Computed values

Within r2SCAN, Ca2AuSn3 [Fmmm] is found to have a wavelength at the reflectance minimum of 440 nm and a reflectivity at the dip of 46 %. TiFe3 [Fm-3m] was studied in r2SCAN, where its wavelength at the reflectance minimum equals 400 nm and its reflectivity at the dip equals 48 %. Sr2Pt4Al3Ge [P-4m2] was studied in r2SCAN, where its wavelength at the reflectance minimum equals 690 nm and its reflectivity at the dip equals 62 %. Ti2Cu4GaAl [P4/mmm] was studied in r2SCAN, where its wavelength at the reflectance minimum equals 510 nm and its reflectivity at the dip equals 35 %. Within r2SCAN, YPtSn [P-62m] is found to have a wavelength at the reflectance minimum of 470 nm and a reflectivity at the dip of 41 %. Sr2LaAl2O7 [I4/mmm] was studied in r2SCAN, where its wavelength at the reflectance minimum equals 610 nm and its reflectivity at the dip equals 3 %. TiNiC [P-62m] was studied in r2SCAN, where its wavelength at the reflectance minimum equals 570 nm and its reflectivity at the dip equals 41 %. Within r2SCAN, CaAgTl [P-6m2] is found to have a wavelength at the reflectance minimum of 640 nm and a reflectivity at the dip of 53 %. Within r2SCAN, Zn8GaAl2 [C2/m] is found to have a wavelength at the reflectance minimum of 540 nm and a reflectivity at the dip of 75 %. ZnInP [R-3m] was studied in r2SCAN, where its wavelength at the reflectance minimum equals 410 nm and its reflectivity at the dip equals 52 %. Within r²SCAN+rVV10, Sr2InBiAs [P2_1/m] is found to have a wavelength at the reflectance minimum of 460 nm and a reflectivity at the dip of 35 %. Zr8NiCu3 [P4/mmm] was studied in r2SCAN, where its wavelength at the reflectance minimum equals 600 nm and its reflectivity at the dip equals 56 %.